Task: estimate the HSE06 at r²SCAN's lattice result for the (Au_Si + N_Si) complex in elemental silicon-I (charge -1, Cs symmetry, local vibrational mode: the highest of 2).
Answer: harmonic frequency calculated in the 64-atom host supercell with one k-point 664 1/cm

Q: What does rev-vdW-DF2 give for the band of the rock of CH3 bonded to Si (the 3rd highest in wavenumber of 4 such; one mode per cell) at the reacting site after the step O-H* + SiMe3Cl → O-SiMe2Cl* + CH4 on SiO2(101) (α-cristobalite, 4.9 single silanols/nm²) (cell area 1.6 nm²) (remark: such values missed their lab check in r2SCAN+rVV10; the product may have lower forms)?
A: The ω_harm is 736 1/cm.